Ta5Cr5N12 (space group No. 150) by DFT-PBEsol => average volume per atom 9.8 Å³ per atom
LaPt3B (space group P6/mmm) by DFT-PBEsol => average volume per atom 16.4 Å³ per atom
MoCo2Al (space group Fm-3m) by DFT-PBEsol (remark: doubtful) => average volume per atom 12.3 Å³ per atom
CaCu2O2 (space group No. 141), uniaxially strained by +1.6% along [110] by MACE-MPA-0 (machine-learned potential) => average volume per atom 13.7 Å³ per atom
TaCoAl2 (space group No. 139) by DFT-PBEsol (remark: not the ground state) => average volume per atom 14.3 Å³ per atom
CSi2 (space group No. 156) by DFT-PBEsol => average volume per atom 12.6 Å³ per atom
Li5AgCl6 (space group No. 12), -2% isotropic strain within the (010) plane by PET-OMAD-S+D3(BJ) (machine-learned potential) => average volume per atom 15.8 Å³ per atom
TaSiC2 (space group No. 156), +1% isotropic strain within the (0001) plane by PET-OMat-S (machine-learned potential) => average volume per atom 12.6 Å³ per atom